Computed values

OH-terminated amorphous HfO<sub>2</sub> (6.7 OH nm⁻²), reaction O-H* + GaMe3 → O-GaMe2* + CH4 (GaMe3 = trimethylgallium) at a full inhibitor layer of (dimethylamino)trimethylsilane (bound by SiMe3(NMe2) + H* → SiC3H9* + C2H7N; 2.5 per nm²), less one molecule per cell,, cell footprint 1.19 nm², gas pressure set to 10 Pa; transition-state theory on ωB97M-V//r2SCAN+rVV10 (remark: not checked against measurements; one patch of a glass that a learned potential made; with estimated vibrations); E<sub>a</sub>(from adsorbed state, 250 °C) in the Arrhenius rate law 0.52 eV; log10 of the rate constant from the adsorbed state in s⁻¹ at 250 °C 8.1; lg(k<sub>rev</sub>/s⁻¹), T = 250 °C -8.1; Arrhenius activation energy for product desorption into the gas phase at 250 °C 0.20 eV; log10 of the rate coefficient for desorption of the gaseous product in s⁻¹ at 250 °C 10.7; log10 of the reaction probability at 250 °C -0.8